Calculated properties

When N on O's site in Sr2GaSbO6 (I4/m) (site 4e at 0 0 0.25) is calculated with HSE06, the (+/0) donor level above the valence band is 1.23 eV, the (+/0) donor level below the conduction band is 2.01 eV, the (0/-) acceptor level above the valence band is 2.14 eV and the (0/-) acceptor level below the conduction band is 1.09 eV. We ran RPA+ on r2SCAN's orbitals on interstitial gold (Auᵢ) diffusion in hexagonal La₂O₃ (1+ charge state) (remark: this method missed its lab check) and found that its energy barrier for diffusion within the (0 0 1) plane is 0.29 eV. When the (001) surface of Al3O3N (Pnma) (ending in half a plane of Al2O4 over Al) is calculated with r2SCAN, the surface energy γ is 1.9 J/m^2. When the (10-12) surface of AgPbPr (P6₃mc) (outermost layer Pb, subsurface Ag and 2 Pr) is calculated with r2SCAN, the E_vac − EF is 3.7 eV. When V_P in CaCuP (P6₃/mmc) (growth conditions most conducive to defect formation) is calculated with r2SCAN with HSE06 band edges (remark: further charges may be stable), the defect formation energy E^f for a mid-gap Fermi level is 2.04 eV. We ran HSE06 on N_B in cubic BN and found that its zero-phonon line (ZPL) for electron capture at q = +1 is 2.96 eV, its relaxation energy E_rel (electron capture, initial charge +1) is 0.98 eV, its average vibrational quantum for electron capture by a centre of charge +1 is 120 meV, its Huang–Rhys factor S (lower bound, electron capture, q = +1) is 8.2, its classical CC-diagram barrier to nonradiative electron trapping by a defect of charge +1 is 1.00 eV and its PL band maximum ħω_max for radiative capture of a CBM electron in charge state +1 is 1.98 eV. When neutral V_Al in Al₂Cr₂MnMo (P4mm) (1b position, fractional coordinates (0.5, 0.5, 0.18), aluminum-rich conditions) is calculated with r2SCAN, the formation enthalpy is 2.8 eV. When the (001) surface of CaH₆O₁₆S₄ (P-1) (outermost layer HO, subsurface O, from the bulk band edges) is calculated with HSE06, the ionization energy is 9.4 eV. When O_N in Al₂BeN₄Si (I-42m) is calculated with HSE06, the (+/0) donor level above the valence band is 4.62 eV and the (+/0) donor level below the conduction band is 0.07 eV. We ran r2SCAN on a random substitutional alloy of Sc₀.₃₇₅Gd₀.₆₂₅AlO₃ (Pnma) and found that its avg. NN spacing (Gd–O) is 2.42 Å and its avg. NN spacing (Sc–O) is 2.32 Å. When Ga vacancy in Ti2Ni2GaSb (I-42d) is calculated with r2SCAN with HSE06 band edges (remark: further charges may be stable), the no. of unpaired electrons for defect charge +3 is 0.00, the no. of unpaired electrons for defect charge +2 is 1 and the no. of unpaired electrons for defect charge +1 is 2. We ran r2SCAN on the (121) surface of Mn₄Nb₅P₄ (I4/m) (outermost layer Mn, subsurface P and Mn) and found that its surface energy γ is 2.1 J/m^2. When the (0001) surface of Ag₃SSe₃V (R3m) (outermost layer V, subsurface 3 Se, from the bulk band edges) is calculated with HSE06, the CBM depth below vacuum is 3.4 eV. When the S_C-Cᵢ associate in 4H-CSi (P6₃mc) is calculated with HSE06 (remark: S_C–C_i(-1) has rearranged away from the named sites), the binding energy Eb (Fermi energy at the conduction band edge, > 0 is attractive) is 2.07 eV. When O on P's site in K3Na2SnP3 (Cmce) (site 16g at 0.16 0.22 0.6, in the growth that favours it most) is calculated with r2SCAN+rVV10 with HSE06 band edges (remark: further charges may be stable), the formation energy in the +1 charge state with the Fermi level at the valence band maximum is 0.61 eV and the formation energy in the -1 charge state with the Fermi level at the valence band maximum is 3.82 eV. We ran r2SCAN on the (100) surface of antiperovskite Mn3RhN (Pm-3m) (ending in MnRh over Mn2N) and found that its E_vac − EF is 4.5 eV. We ran HSE06 on Be on Ga's site next to Si on Ga's site in zinc-blende GaAs (F-43m) and found that its binding energy Eb (Fermi energy at the valence band edge, > 0 is attractive) is 0.28 eV, its binding energy Eb (Fermi energy at mid-gap, > 0 is attractive) is 0.28 eV, its binding energy Eb (Fermi energy at the conduction band edge, > 0 is attractive) is 0.28 eV and its binding energy Eb (neutral defects, > 0 is attractive) is 1.63 eV. We ran r2SCAN on the (10-10) surface of ordered Ga₀.₅Al₀.₅N (P3m1) (outermost layer GaN, subsurface AlN and, on the other side, outermost layer AlN, subsurface GaN) and found that its mean surface energy γ is 2.11 J/m^2, its filled surface-state level above Ev is 0.27 eV, its depth of empty surface states below the conduction band minimum is 0.50 eV and its azimuthally averaged mean surface stress (tensile > 0) is -1.7 N/m. When dilute-limit As incorporation in Ni₂SiY (Pnma) is calculated with r2SCAN (remark: it replaces Si), the enthalpy of dissolution per solute atom at saturation is 1.45 eV and the volume change is 2.1 Å³ per solute atom. When the (110) surface of MnO₂Rb (P-1) (outermost layer Rb, subsurface Rb and Rb, from the bulk band edges) is calculated with HSE06, the ionization energy is 3.2 eV. When the (210) surface of AsRhV (Pnma) (outermost layer As, subsurface V) is calculated with r2SCAN, the surface energy γ is 1.5 J/m^2. When the (016) surface of CuF₁₂Pt₂ (P-1) (outermost layer 2 F (out of CuF12Pt2), subsurface PtF4 (out of CuF12Pt2), CuPtF8 (out of CuF12Pt2), CuPt2F10 (out of CuF12Pt2) and CuF12Pt2) is calculated with r2SCAN+rVV10 (remark: The work function lies outside the usual range, so it may be wrong), the average surface stress (fxx + fyy)/2 (positive in tension) is 0.0 N/m. We ran r2SCAN with HSE06 band edges on Al_Ge in chalcopyrite As₂GeZn (growth conditions most conducive to defect formation) and found that its formation energy in the 0 charge state with the Fermi level at the valence band maximum is 0.40 eV and its formation energy in the -1 charge state with the Fermi level at the valence band maximum is 0.41 eV. We ran r2SCAN+U on the (001) surface of Fe₁₀O₁₁ (P-1) (outermost layer O, subsurface Fe, O, Fe, O, Fe and O, from the bulk band edges) and found that its ionization energy is 4.4 eV.